Q: What does PET-MAD-S 1.6 (machine-learned potential) give for Al2Pb in #71?
A: The K_0 is 52 GPa.

Task: estimate the Stillinger-Weber (force field) result for ordered Hg0.8Cd0.2Te in #44.
Answer: K_0 42 GPa

Q: What does PET-OMat-S (machine-learned potential) give for AlCo6Mo in #123?
A: The K_0 is 186 GPa.

Q: What does PET-MAD-S 1.6+D3(BJ) (machine-learned potential) give for TlGa3AlN5 in R3m?
A: The K_0 is 176 GPa.